Computed values

With PBEsol, we obtain for TaGa [Cmmm] a mean Fermi speed of 5.641 10⁵ m/s, a direction-averaged Drude plasma frequency of 5.434 eV and a product of resistivity and electron mean free path, averaged over directions of 12.29 10⁻¹⁶ Ω m². With PET-OMAD-S (machine-learned potential), we obtain for Ga4SnSb2Te [I-42m, #121] an incompressibility of 46 GPa.